* Ba2U3O11 (Cm), temperature: 600: r2SCAN+U c-axis lattice thermal conductivity at 600 K from the Boltzmann transport equation with r2SCAN+U 1.24 W/m·K